DFT results

HgCd2MgS2Se2 (Pm) by HSE06 => calculated band gap 1.62 eV
ordered Mg0.25Cd0.75S (P-43m), (001)-plane biaxial strain: -0.8% by MS2 => calculated band gap 2.02 eV
AuCsF6 (R-3), (10-10)-plane biaxial strain: -3% by LDA => calculated band gap 2.27 eV
ordered In0.5Al1.5O3 (R-3) by AM05 => calculated band gap 3.58 eV
BaSr3S4 (P4/mmm), at 2 GPa by r2SCAN+SOC => calculated band gap 2.60 eV
Al2AgNaS4 (I-4) by HISS => calculated band gap 4.19 eV
ZnGeN2 (R-3m) by PBEsol => calculated band gap 0.76 eV; vs expt.: ZnGeN2 (Pna21): band gap 3.4 eV (vapor-liquid-solid grown, photoluminescence)
MgCd4S4Se (R3m), (11-20)-plane biaxial strain: +1.6% by DSH => calculated band gap 2.20 eV
CsRbTl2Hg2S4 (P2) by DSH+SOC => calculated band gap 2.79 eV
Zn4Hg2S5Se (R3m), (0001)-plane biaxial strain: -1% by r2SCAN+D3(BJ)+SOC => calculated band gap 0.88 eV
Tl2VF4 (I4/mmm), (001)-plane biaxial strain: +1.6% by rMS-RPBEl => calculated band gap 0.00 eV
GeSi2 (P-3m1) by ωB97X => calculated band gap 5.29 eV
Mg3CdO4 (C2/m), on the lattice of Mg3ZnO4 by TM => calculated band gap 2.94 eV
Ca2MgSe3 (Immm) by evGW0@r2SCAN => calculated band gap 4.16 eV
AlTiSb (P4/nmm), constrained to the TiGaSb lattice by PBEsol => calculated band gap 0.00 eV
In2MgSe4 (P-42m) by MS2 => calculated band gap 1.59 eV
AuCuGa2Se4 (I-42m) by HSE06 => calculated band gap 0.50 eV
anti-ThCr2Si2-type BiGd2O2, +2% (001) biaxial strain, out-of-plane dimension fixed by HSE06 => calculated band gap 0.00 eV
B4PBiSb2 (R3m) by r2SCAN0 => calculated band gap 1.59 eV
Ba2Sr2AsSbI2 (P2/m), on the lattice of Ba2Sr2AsSbBr2 by HSE06 => calculated band gap 1.40 eV
Sn2BaO3 (C2/c) by DD-RSH-CAM => calculated band gap 2.12 eV
GaNbTiC (P63mc) by PBEsol => calculated band gap 0.00 eV
ZnAg2SiS2TeSe (Cm) by HSE06 => calculated band gap 1.15 eV
Sr2AgAs (R-3m) by r²SCAN => calculated band gap 0.65 eV